First-principles data

According to r²SCAN, SrCa$_{4}$P$_{8}$ (space group C2/m) has a formation energy per atom of -1.1 eV atom⁻¹.
At the r²SCAN level, sodium magnesium phosphate (NaMgPO$_{4}$) (space group Pnma) shows a formation energy per atom of -2.7 eV atom⁻¹.
According to r²SCAN, HfFeH$_{3}$ (space group Cmcm) has a formation energy per atom of -0.3 eV atom⁻¹.
According to r²SCAN, CaNiCuAs$_{2}$ (space group I-4m2) has a formation energy per atom of -0.6 eV atom⁻¹.
According to r²SCAN, TiMo$_{2}$S$_{4}$ (space group C2/m) has a formation energy per atom of -1.1 eV atom⁻¹.
At the r²SCAN level, HfVRh$_{4}$Zn$_{2}$ (space group P4/mmm) shows a formation energy per atom of -0.7 eV atom⁻¹.
At the r²SCAN level, Na$_{3}$WH$_{8}$ (space group I-42m) shows a formation energy per atom of -0.2 eV atom⁻¹.
At the r²SCAN level, SrCaN$_{4}$ (space group C2) shows a formation energy per atom of -0.6 eV atom⁻¹.